DFT results

* α-cristobalite SiO₂(101) with 4.9 Q3 silanols (single Si-OH) per nm², reaction O-Sb(NMe2)2* + H → O-Sb(NMe2)* + HNMe2 (ligand's removal by a hydrogen atom; following O-H* + Sb(NMe2)3 → O-Sb(NMe2)2* + HNMe2; the grafted Sb is bonded to one O of the surface), 1.63 nm² surface cell: r²SCAN+rVV10 zero-point energy correction to the reaction energy from the separated reactants to the separated products 0.28 eV
* Pca2₁ ZrO₂ with Y on 3.12% and V on 3.12% of the cation sites, stress-free boundary conditions, one quasirandom Zr₃₀YVO₆₄ simulation cell, whole-cell polarization switching that swaps polar and spacer layers: DFT-PBEsol (remark: the same calculation in r2SCAN+rVV10 missed its lab check; real films switch at far lower fields) homogeneous-switching coercive field from the path's steepest slope, forward 7.9 MV/cm, theoretical intrinsic coercivity from the steepest slope of the polarization-reversal path, backward 8.3 MV/cm
* pre-reactive complex for gas-phase ligand exchange between TiH₂Cl₂ and AlH₃ to form TiH₃Cl and AlH₂Cl, spin-zero state: PBE0-D3(BJ)//ωB97X-D3(BJ) (remark: not checked against measurements) relative enthalpy at 298 K (vs. separated reactants) -167.1 kJ/mol
* hydroxylated monoclinic HfO2(001), with 7.6 bridging OH per nm², N atom (in C2H6HfN; bonded to 2 C and Hf) of the adsorbed product of the step O-H* + (O)2Hf(NMe2)2* → (O)3Hf(NMe2)* + HNMe2 (earlier: Hf(NMe2)4 binds at O-H and loses NMe2 as HNMe2, then the grafted group loses NMe2 as HNMe2 to another O-H), coverage 0.95 per nm²: r²SCAN+rVV10 (remark: the product may have lower forms) length of the N–C bond 1.45 angstrom, length of the N–Hf bond 2.03 angstrom, height along the surface normal, measured from the adsorbate-free slab's topmost heavy atom 2.8 angstrom